| Crystal | Space group | Method | Result |
|---|---|---|---|
| RbAg2F5 | C2/c | r2SCAN meta-GGA | spacing between the uppermost valence band and the next one of like spin 0.17 eV |
| beta-Nb3Br8 | - | r2SCAN+rVV10 | spacing between the uppermost valence band and the next one of like spin 0.70 eV |
| KRuHCl6 | P-1 | r2SCAN+rVV10 | spacing between the uppermost valence band and the next one of like spin 0.39 eV |
| Sr2TiVO6 | C2/m | r2SCAN+U | spacing between the uppermost valence band and the next one of like spin 1.36 eV |
| Li2FeWO6 | P1 | r2SCAN+U | spacing between the uppermost valence band and the next one of like spin 0.34 eV |
| K3V(PO4)2 | P-3m1 | r2SCAN+U | spacing between the uppermost valence band and the next one of like spin 0.13 eV |
| Fe2Ti3W(PO4)6 | P1 | r2SCAN+U | spacing between the uppermost valence band and the next one of like spin 0.21 eV; splitting between the highest spin-up and highest spin-down valence states 2.49 eV |
| Na2LiRhO4 | P2/m | r2SCAN meta-GGA | spacing between the uppermost valence band and the next one of like spin 0.00 eV |
| Tl2CuSnS4 | I-4 | r2SCAN+rVV10 | spacing between the uppermost valence band and the next one of like spin 0.18 eV |
| Ba2Cu2PuS5 | C2/m | r2SCAN meta-GGA | spacing between the uppermost valence band and the next one of like spin 0.01 eV |
| CoV2Se4 | C2/m | r2SCAN meta-GGA | spacing between the uppermost valence band and the next one of like spin 0.10 eV |
| MgV2O2(BO3) | Pbam | r2SCAN+U | spacing between the uppermost valence band and the next one of like spin 0.00 eV |